At the r2SCAN level, Au2HfAl in #225 shows a bulk modulus B of 158 GPa.

At the r2SCAN+U level, K2FeVO4 in I-4 shows a ΔE_f of -2.0 eV atom⁻¹.

According to r2SCAN, RbMoO3 in #221 has a mass density of 6.11 g/cm³, a formation energy with respect to competing phases of 101 meV/atom, an E_coh of 5.10 eV atom⁻¹ and a DOS(E_F) of 0.22 per eV per atom.

At the r2SCAN level, KCu6As3 in Cm shows a mass density of 5.70 g/cm³, an E_coh of 3.43 eV atom⁻¹ and a DOS(E_F) of 0.29 per eV per atom.

According to r2SCAN, Ti2Nb2Sn in #166 has an average volume per atom of 18 Å³/atom.

At the r2SCAN level, Zr2Pt2Sn in #136 shows a rigidity modulus of 63 GPa and an E of 167 GPa.

According to PBEsol+U+V, FeBrCl in #10 (element: Fe) has a mean Hubbard parameter U from linear-response calculations of 5.58 eV, a mean extended Hubbard parameter V for metal–ligand pairs (linear response) of 0.07 eV and a fraction of d character at the top of the valence band in PBEsol+U+V of 11 %.

According to HSE06, LuBiO4 in #119 has a computed bandgap of 2.5 eV.